Compound; Symmetry; System; Functional; Remark; Result
RbCdCO3F; #187; -; LDA; doubtful; reciprocal of the direction-averaged inverse hole effective mass 5.264 m0
HgZnSeTe; C2; P1 order with 50% unlike pairs; PBEsol; -; configurational energy (Cc ordering taken as zero) 15.67 meV per atom
Ni3Pt4Cu; #123; -; SevenNet-l3i5 (machine-learned potential); -; "elastic tensor component C44 104.5 GPa; Poisson's ratio (Hill) 0.321; polycrystalline P-wave velocity 4.416 km/s; shear sound speed (polycrystalline) 2.268 km/s; θ_D from elastic constants 319.1 K"
ordered CdBe3S2.5Te1.5; #156; -; PBEsol; -; atomic volume 19.5 Å³ per atom
TaIrSi; #62; -; BLYP; -; density of electronic states g(E) within roughly 0.4 eV on either side of the Fermi level 0.322 states/eV per atom
Hg3S2Te; #186; -; PBEsol; -; "Voigt–Reuss–Hill shear modulus 12.91 GPa; Hill-averaged Young's modulus 35.69 GPa; elastic tensor component C11 68.13 GPa; elastic tensor component C12 44.27 GPa; elastic tensor component C13 37.10 GPa; elastic tensor component C33 83.75 GPa"
Ge2S3H2; R-3; at 3 GPa; MACE-MPA-0+D3(BJ) (machine-learned potential); -; atomic volume 17.3 Å³ per atom
Bi3InS6; #166; ordered R-3m structure with 0% unlike-atom pairs; PBEsol+D3(BJ); doubtful: it includes the strain energy of another functional's geometry; enthalpy of formation -0.59 eV per atom
C20H8S2; #14; under 1.5 GPa pressure; r2SCAN+D3(BJ); -; "D_calc 1.790 g/cm^3; average nearest-neighbour interatomic distance 1.249 Å; minimum distance from H to its nearest neighbors 1.080 Å; longest H bond length in the first coordination shell 1.084 Å; change in cell volume -7.914 %"
YSc2Pb4; #71; -; OFR2; doubtful: it includes the strain energy of another functional's geometry; enthalpy of formation -0.31 eV per atom
Sc2CoAs; #38; (010) in-plane biaxial strain of -1.2%; r²SCAN; -; "cell parameter a 3.838 Å; b-axis lattice constant 3.644 Å; lattice constant c 9.802 Å; D_calc 5.421 g/cm^3; average nearest-neighbour interatomic distance 2.569 Å; minimum distance from As to its nearest neighbors 2.457 Å"
La3Te4; #166; -; r2SCAN+rVV10; -; "density of electronic states g(E) within roughly 0.2 eV on either side of the Fermi level 0.344 states/eV per atom; Voigt–Reuss–Hill shear modulus 12.70 GPa; Hill-averaged Young's modulus 33.15 GPa; elastic tensor component C11 57.17 GPa; elastic tensor component C12 19.08 GPa; elastic tensor component C13 17.86 GPa"
Nb2MoO8; #35; [010] axis strained uniaxially by -1.2%; r²SCAN; -; atomic volume 13.9 Å³ per atom
Ti2Cr; #139; (001) in-plane biaxial strain of -1.5%; r²SCAN; -; atomic volume 14.9 Å³ per atom
YMn2B6; #71; -; PBEsol+DMFT; -; calculated VBM–CBM gap 0.00 eV
AgZnTe2; #122; [110] axis strained uniaxially by +3%; PBEsol; -; atomic volume 28.9 Å³ per atom